formula & space group & system & functional & remark & calculated minimum vertical band gap [eV] \\
\hline
Zr$_2$BiKO$_6$ & C2/m, monoclinic & - & HSE06@PBE & - & 4.321 \\
ordered PbS$_{0.25}$Se$_{0.75}$ & R$\bar{3}$m, rhombohedral & +1% uniaxial strain along [11-20] & PBEsol & doubtful: the gap is so narrow that the bands may be crossed or inverted & 0.181 \\
HfSSe & P3m1, trigonal & - & PBE+SOC & - & 1.331 \\
Zn2GeP2Cl2 & C2 & - & HSE06@PBE & - & 1.456 \\
cubic KGeI$_3$ & - & - & r²SCAN+D3(BJ) & - & 0.419 \\
ordered Hf$_{0.5}$Ti$_{0.5}$O$_2$ & Pmn2$_1$, orthorhombic & at 20 GPa & HSEsol & - & 4.215 \\
InCu$_2$ScO$_4$ & P$\bar{3}$m1, trigonal & - & PBE+U+D3(BJ)-ATM & - & 1.818 \\
TiZrHf$_2$O$_8$ & C222, orthorhombic & +0.8% uniaxial strain along [001] & r2SCAN & - & 3.441 \\